DFT results

- Sn2Pb2SSe3 (space group P3m1), at 1.5 GPa: LDA harmonic average of the effective mass of holes over crystal directions 0.295 mₑ
- Ta₄FeCu₃ (space group Pmmm): mBEEF density of states within about 0.2 eV of the Fermi energy 0.616 states/eV per atom, spin polarization near the Fermi level 34.95 %, largest local spin magnetic moment μ_spin 1.705 μ_B
- ScAl₂Ga₂N₅ (space group I4̄m2): MACE-MPA-0+D3(BJ) (machine-learned potential) lowest Γ-point phonon frequency excluding acoustic modes (imaginary reported as negative) 121.2 cm^-1
- TaMoCo8Al2 (space group P3m1): SevenNet-l3i5 (machine-learned potential) lowest Γ-point phonon frequency excluding acoustic modes (imaginary reported as negative) -48.54 cm^-1
- Ca₂NiAu₃Ga₄ (space group P4̄m2): HSE06 (remark: doubtful: it includes the strain energy of another functional's geometry) ΔEf -0.52 eV/atom
- HfFeSi (space group P4/nmm): MACE-MPA-0 (machine-learned potential) polycrystalline shear modulus in the Voigt-Reuss-Hill approximation 63.90 GPa, modulus of elasticity (Hill average) 168.1 GPa, elastic stiffness coefficient c11 206.7 GPa, elastic stiffness coefficient c12 81.82 GPa, elastic stiffness coefficient c13 151.3 GPa, elastic stiffness coefficient c33 248.9 GPa
- Cu₂In₃Bi₂ (space group C2/m), on the lattice of Cu2In3Sn2: HSE12 calculated band gap Eg 0.00 eV
- In₂AlAs₃ (space group I4/mmm): r²SCAN cell volume per atom 21.5 Å³ per atom